Calculated properties

| formula | space group | case | method | remark | result |
|---|---|---|---|---|---|
| triclinic PbMg8Hg3S12 (lead magnesium mercury sulfide) | P1, #1 | - | r2SCANh | - | computed band gap 2.20 eV |
| Ho2MgO4 | Fd-3m | - | HSE06 | 4f levels left out | computed smallest direct band-gap energy E_g,dir 5.44 eV |
| tetragonal Hf2Cu2In intermetallic | P42/mnm, #136 | - | r2SCAN+rVV10 | - | mass density 11.64 g/cm3; energy above the convex hull of competing phases -69 meV per atom; E_coh 5.15 eV/atom; total DOS at the Fermi energy 0.63 per eV per atom |
| cubic Ti6ZnSn intermetallic | Pm-3, #200 | (211) surface plane | r²SCAN | - | work function 3.70 eV |